Simulation summary

Q: What does DFT (LDA) give for lithium orthoantimonate (I4/mmm) (+0.8% (001) biaxial strain)?
A: The calculated band-gap energy is 1.79 eV.

Task: estimate the PET-OMat-S (machine-learned potential) result for SrMg2CaH8 (P-3m1).
Answer: formation enthalpy -0.22 eV atom⁻¹

Q: What does DFT-PBEsol give for Sc<sub>3</sub>YAl<sub>2</sub>N<sub>6</sub> (C2/m)?
A: The bulk modulus K is 203 GPa.

Task: estimate the PET-OMat-S (machine-learned potential) result for L12 TiRh<sub>3</sub> (remark: without LO-TO splitting).
Answer: ω<sub>max</sub>(Γ) 212 cm⁻¹

Task: estimate the DFT (LDA) result for HfNb2TiC4 (C2/m) (-1% biaxial strain in the (100) plane).
Answer: density of states within about 0.2 eV of the Fermi energy 0.314 states/eV per atom, strain energy E<sub>s</sub> 4.215 meV atom⁻¹ and average in-plane normal stress (+ tensile, − compressive) -6.296 GPa

Q: What does rev-vdW-DF2 give for ScGaN<sub>2</sub> (R-3m)?
A: The formation enthalpy is -1.15 eV atom⁻¹.

Task: estimate the rev-vdW-DF2 result for TiMo<sub>3</sub>S<sub>5</sub>Te<sub>3</sub> (P3m1).
Answer: density of states within about 0.4 eV of the Fermi energy 0.327 states/eV per atom, spin polarisation near the Fermi level 6.76 % and maximum site-projected spin moment 0.211 μB

Task: estimate the PET-MAD-S 1.6 (machine-learned potential) result for Rb<sub>2</sub>CaHfSe<sub>4</sub> (C2/m) (+2.4% strain applied along the [100] axis).
Answer: average volume per atom 29.5 Å3/atom

Q: What does DFT-r2SCAN give for BaSrZr<sub>2</sub>O<sub>6</sub> (P4/mmm) (+1.2% (001) biaxial strain)?
A: The electron effective mass m* is 0.52 m₀.

Q: What does DFT-PBE give for KAs<sub>4</sub>O<sub>6</sub>I (P6/mmm) (+1.5% (0001) biaxial strain)?
A: The hole effective mass (harmonic mean over directions) is 1.152 m₀, the strain energy E<sub>s</sub> is 4.247 meV atom⁻¹ and the average in-plane normal stress (+ tensile, − compressive) is 2.348 GPa.

Task: estimate the SCAN result for hexagonal-diamond Ge (P63/mmc) (-2.4% biaxial strain in the (10-10) plane) (remark: doubtful: the k-mesh, or the interpolation on it, may be too coarse).
Answer: softest optical mode frequency at q = 0 (negative if unstable) 49.23 cm⁻¹

Task: estimate the PET-MAD-S 1.6 (machine-learned potential) result for Te<sub>3</sub>MoO<sub>12</sub> (P4/m) (remark: without LO-TO splitting).
Answer: ω<sub>max</sub>(Γ) 954 cm⁻¹

Task: estimate the DFT-PBEsol result for Ruddlesden-Popper Sr2SnO4 (I4/mmm) (-1.6% biaxial strain in the (110) plane).
Answer: average volume per atom 14.5 Å3/atom

Task: estimate the optB88-vdW result for WReSe4 (P-6m2).
Answer: C33 49.08 GPa, C44 13.94 GPa and isotropic Poisson ratio (VRH) 0.268

Q: What does DFT-PBEsol give for LiAlTe2 (I-42d)?
A: The average volume per atom is 29.5 Å3/atom.

Task: estimate the DFT (LDA) result for Mn<sub>3</sub>FeNi<sub>12</sub> (P4/mmm).
Answer: average volume per atom 10.3 Å3/atom